According to DFT-LDA, KInO2 (P6_3/mmc) has a heat of formation of -1.85 eV atom⁻¹.